Simulation summary

## monoclinic intermetallic Mg₂Cu₄Zn₃ (space group #12)
DFT-r2SCAN results
wavelength of the reflectance dip: 560 nm
reflectance at the local minimum of the reflection spectrum: 56 %

## orthorhombic ordered Mg₀.₃₇₅Zn₀.₆₂₅ (space group #65)
DFT-r2SCAN results
absorption cross section per unit volume of a small sphere in water from 400 to 700 nm: 4.7 μm²/μm³
absorption cross section per unit volume of a small sphere in water from 700 to 1350 nm: 1.4 μm²/μm³

## rhombohedral Ti₄V(PO₄)₆ (space group #148)
r²SCAN+U results
valence-band separation Ev1 − Ev2 within the VBM spin channel: 0.00 eV
absolute VBM↑–VBM↓ separation: 1.83 eV

## CsCl-type TbMg
DFT-r2SCAN results
number of electrons in occupied 5d states per Tb atom: 2.6
terbium 5d band centre (filled states only, Fermi level at zero): -1.11 eV

## tetragonal Be₂SnSiAs₄ (space group #82)
DFT-r2SCAN results
number of electrons in occupied 4p states per As atom: 3.6
band center ε_4p − E_VBM of occupied As states: -3.17 eV

## trigonal copper(I) hexafluoroantimonate (space group #163)
DFT-r2SCAN results
lightness in the CIE L*a*b* color space: 62
CIE a*: 25
colour coordinate b*: 97
chroma (C*ab): 100

## Ni3Al2 (space group P63/mmc)
DFT-r2SCAN results
V/N: 12.6 Å³/atom

## trigonal CaGeSeO₆ (space group #163)
DFT-r2SCAN results
V/N: 11.6 Å³/atom

## rhombohedral rubidium neptunium plutonium selenide (Rb₄Np₃PuSe₈) (space group #166)
r²SCAN+rVV10 results
magnetic moment per atom: 1.06 μ_B/atom

## hexagonal intermetallic La₇Pt₃ (space group #186)
DFT-r2SCAN results
shortest La–Pt bond length: 2.95 angstrom

## hexagonal KBe₄SbO₇ (space group #186)
r²SCAN+SOC results
r2SCAN+SOC band gap: 4.38 eV

## C11H14ClN3O2S (space group P-1)
r²SCAN+rVV10 results
number of electrons in occupied 2p states per N atom: 3.7
band center ε_2p − E_VBM of occupied N states: -5.19 eV
number of electrons in occupied 3p states per S atom: 3.8
band center ε_3p − E_VBM of occupied S states: -3.48 eV
number of electrons in occupied 3p states per Cl atom: 5.1
band center ε_3p − E_VBM of occupied Cl states: -3.38 eV